Computed values

Formula, Space group, Theory, Remark, Formation energy referenced to the R3̄m phases of Ca₂SCl₂ and Sr₂SCl₂ [meV atom⁻¹]
monoclinic CaSrSCl₂, No. 10, LDA (VWN), doubtful: it includes the strain energy of another functional's geometry, 7.521